DFT results

With GGA-PBEsol, we obtain for Pb2Zr7Sc4B20 (P-6m2) a heat of formation of -0.95 eV atom⁻¹.

Calculations on UTh3C4 (Cmmm) with GGA-PBEsol yield a heat of formation of -0.22 eV atom⁻¹.

With HSE, we obtain for SnCa7Ge12O32 (Cm) a heat of formation of -2.12 eV atom⁻¹.

Calculations on Dy2CaO4 (Fd-3m) with r2SCAN+rVV10 yield a heat of formation of -3.69 eV atom⁻¹.

Calculations on Al2Ir2Ca (I4/mmm) with r²SCAN yield a heat of formation of -0.81 eV atom⁻¹.

With r²SCAN, we obtain for Zn24S23 (Pm) (no spin) a heat of formation of -0.93 eV atom⁻¹.

With r²SCAN, we obtain for Zr3(CN2)N3 (R3m) a heat of formation of -1.27 eV atom⁻¹.

Calculations on SnK4Se4 (P-43n) with r2SCAN+rVV10 yield a heat of formation of -1.21 eV atom⁻¹.

Calculations on Cs3Ir8O16 (C2/m) with r²SCAN yield a heat of formation of -0.96 eV atom⁻¹.

Calculations on AlMnPt2 (P4/mmm) with r²SCAN yield a heat of formation of -0.92 eV atom⁻¹.

With r²SCAN, we obtain for Ac3BC2N (Cmcm) a heat of formation of -0.52 eV atom⁻¹.

With r²SCAN, we obtain for NaYMnO4 (Pbcm) a heat of formation of -2.65 eV atom⁻¹.

With HSE, we obtain for MgCd2BeS4 (I-4) a heat of formation of -1.05 eV atom⁻¹.

With r2SCAN+rVV10, we obtain for Ni2SnSb (Pmma) a heat of formation of -0.27 eV atom⁻¹.

With r²SCAN, we obtain for IrRhB2 (C2/m) a heat of formation of -0.34 eV atom⁻¹.

With r²SCAN, we obtain for ordered CuInSe1.5S0.5 (C2) a heat of formation of -0.58 eV atom⁻¹.

Calculations on Hf2CN4 (P-3m1) with r²SCAN yield a heat of formation of -1.29 eV atom⁻¹.

With r²SCAN, we obtain for LiSrAs (Pnma) a heat of formation of -1.21 eV atom⁻¹.

Calculations on ordered Sn0.5Ge0.5Se0.5S0.5 (Pmc2_1) with optB86b-vdW yield a heat of formation of -0.40 eV atom⁻¹.

Calculations on W2AgS4I (P2/c) with r2SCAN+rVV10 yield a heat of formation of -0.74 eV atom⁻¹.

With r²SCAN, we obtain for BiW2Se4Br3 (P312) a heat of formation of -0.68 eV atom⁻¹.

With r2SCAN+rVV10, we obtain for BaN4 (I4_1/amd) a heat of formation of -0.32 eV atom⁻¹.

With r2SCAN+rVV10, we obtain for ordered K0.5Na0.5Ir2ZnSi2 (Pmma) a heat of formation of -0.45 eV atom⁻¹.

Calculations on AlInLuTl3Cl18 (P2_12_12) with r2SCAN+rVV10 yield a heat of formation of -1.43 eV atom⁻¹.